Computed values

compound; case; functional; remark; result
GaN capped with SiO2 on its polar surfaces; "Ga atom (bonded to 2 N at 1.95 to 1.98 Å and 1 Si at 2.44 Å; 2.3 Å from the defect's centre; 0.3 Å into the GaN from the interface at the Ga face (0001) of GaN) at an N vacancy (charge +1; 1.3 Å into the GaN from the interface at the Ga face (0001) of GaN) in a stack"; r2SCAN ΔSCF on HSE06 geometries; "atoms' shifts narrowly missed their lab check; one small model of the interface; atoms move off their sites"; defect-induced shift in the Ga 2p binding energy of the same atom 0.96 eV
fluorinated α-Al2O3(0001), with 10.2 F per nm²; reaction Al* + 3 F* + 2 CH3SH(g) → Al vacancy + AlF(SCH3)2(g) + 2 HF(g) at a top Al atom (originally bonded to 3 F and 3 O), in a rebuilt form of the surface, 1.37 nm² cell; RPBE//r2SCAN+rVV10; "r2SCAN+rVV10 missed its lab check on which materials etch; the surface has many rebuilt forms, and lower ones may exist"; overall reaction energy per atom removed 4.22 eV
gaseous Mo(NH2NH)Br3; -; ωB97X-D3(BJ); -; electric dipole moment 6.43 D
amorphous Ga-Zn-O with Ga:Zn = 1:2; "Ga atom (with a share of the trapped electrons; neighbours O at 1.87, 1.91 and 1.93 Å; nearest metal Zn at 2.51 Å; 1.66 Å from the defect) at an O vacancy (charge 0; the missing O was bonded to 1 Ga and 3 Zn; nearest metals Zn at 1.4 Å, Ga at 1.7 Å, Zn at 1.9 Å, Zn at 2.4 Å and Zn at 3.4 Å)"; LAK ΔSCF on r2SCAN geometries; "not checked against measurements; a learned potential made the glass"; Ga 2p XPS binding energy shift vs. the mean over Ga atoms in the defect-free film -0.55 eV